Simulation summary

As2CaZn2 (space group P-3m1)
functional: PBEsol
lowest optical phonon at the zone centre (negative if imaginary): 66.64 cm⁻¹
mean lattice thermal conductivity at 300 K: 4.590 W/(m K)
lattice thermal conductivity across the c axis at 300 K: 5.349 W/(m K)
lattice thermal conductivity along the c axis at 300 K: 3.070 W/(m K)
mean lattice thermal conductivity at 300 K with a single isotope of each element: 4.636 W/(m K)